First-principles data

| formula | case | method | remark | result |
|---|---|---|---|---|
| bare, unpassivated (001) surface of the monoclinic polymorph of HfO2 | B atom (bonded to 4 H and B; 1.5 Å above the adsorbate-free surface's top heavy atom) of intact adsorbed B2H6, surface coverage 0.95 nm⁻² | r2SCAN+rVV10 | the surface is metastable, as it has a lower form; at best metastable, as a reacted form is lower; a bond of the surface opens | minimum B–H bond length 1.18 Å; maximum B–H bond length 1.31 Å; internuclear distance of the boron-boron bond 1.70 Å |
| bare NiSi(010), in the setting Pnma, whose b is the shortest axis | B atom (bonded to 3 H, and to Si and 2 Ni of the surface) of intact adsorbed BH3, coverage 0.89 per nm² | r2SCAN+rVV10 | the thin slab distorts; the surface is metastable, as it has a lower form | minimum B–H bond length 1.19 Å; maximum B–H bond length 1.31 Å; adsorbate–substrate bond distance d(B–Si) 2.05 Å; shortest adsorbate–surface B–Ni distance 2.12 Å; longest B–Ni(surf) bond length 2.20 Å; perpendicular height above the outermost heavy atom of the adsorbate-free substrate 1.6 Å |